{"formula": "Sr2BiTaO6", "sg": "Pmm2", "xc": "PBEsol", "formation energy from the elements [eV per atom]": -2.50}
{"formula": "InGaP2", "sg": "#156", "case": "(0001)-plane biaxial strain: +1.6%, cell clamped out of plane", "xc": "PBE", "average nearest-neighbor distance [Å]": 2.459, "shortest bond length from P to its first coordination sphere [Å]": 2.401, "distance from phosphorus to the furthest atom in its first coordination sphere [Å]": 2.596}